the (510) Σ13 coincidence-site-lattice boundary of copper with an interstitial oxygen atom in hole 1 was studied in DFT-r2SCAN, where its GB expansion e<sub>GB</sub> equals 0.483 Å and its RA product equals 0.489 fΩ m².

a (20-21) grain boundary in Ru with O in hole 1 was studied in DFT-r2SCAN, where its GB expansion e<sub>GB</sub> equals 0.386 Å and its RA product equals 0.823 fΩ m².

a Σ5(310) grain boundary in Mo with C at interstitial site 1 and substitutional S at both the loose and tight sites (2-fold supercell) was studied in DFT-r2SCAN, where its GB expansion e<sub>GB</sub> equals 1.30 Å and its RA product equals 1.432 fΩ m².

Within DFT-r2SCAN, the Σ11(332) boundary of copper with S solute in interstice 3 is found to have a GB expansion e<sub>GB</sub> of 0.660 Å and a RA product of 0.477 fΩ m².